Computed values

According to HISS, oxygen vacancy near the a-Y₂O₃/a-SiO₂ interface (0.2 Å from interface 1 in a-SiO₂, coordinated by 2 Si and 1 Y) (remark: one site in one model; not converged with the cell's size; the same calculation in HSE06 missed its lab check) has a +2/0 CTL referenced to the VBM of amorphous Y₂O₃ of 1.79 eV.